DFT results

Crystal, Symmetry, Case, Functional, Remark, Result
BaRh2Si2, I4/mmm, "(001) surface, another cut", DFT (PBE), -, surface energy σ 0.9 J/m2
C11H9O10, "R3, rhombohedral", -, r2SCAN meta-GGA, -, density 1.39 g/cm^3; energy above the lowest-energy combination of other phases 104 meV/atom; atomization energy per atom 5.18 eV per atom
Lu2AcCu3Si3, P-6m2, (0001) surface, r2SCAN meta-GGA, -, work function 2.2 eV
ordered Hg0.5Cd0.5O, "P6_3/mmc, hexagonal", -, HSE06 hybrid DFT, -, theoretical direct band gap 1.93 eV
In2CrSiO8, "Amm2, orthorhombic", -, r2SCAN meta-GGA, -, net magnetic moment μ 0.0 Bohr magnetons per atom
LaRh, P63/mmc, -, r2SCAN meta-GGA, -, net magnetic moment μ 0.0 Bohr magnetons per atom
Zn-doped GaSb (10^19.3 cm⁻³) grown at 525 °C with an anion share of 0.5, -, -, HSE (33% exact exchange) defect energies in mass action, "in holes, at the solubility limit", log10 doping limit (cm⁻³) 20.37
Nd2RhSn6, "I4mm, tetragonal", -, r2SCAN meta-GGA, -, density 7.93 g/cm^3; energy above the lowest-energy combination of other phases 57 meV/atom; DOS at the Fermi level 0.33 per eV per atom
Si(001) surface with 1 Ge and 3 H atoms added (configuration 67297d), -, -, PBEsol, -, energy referenced to the starting point -0.06 eV
strontium dihydroxide, "Pnma, orthorhombic", -, HSE06 hybrid DFT, -, theoretical direct band gap 6.08 eV
Ni2Rh2Pt, "I4/mmm, tetragonal", -, r2SCAN meta-GGA, -, formation energy per atom 0.0 eV per atom
La3Ge, "Pm-3m, cubic", (111) surface plane, DFT (PBE), -, surface energy σ 0.7 J/m2